{"compound": "Cu4O2SeS", "space_group": "P2", "system": "-1.5% biaxial strain in the (001) plane", "method": "GGA-PBEsol", "V/N [A^3/atom]": 13.9}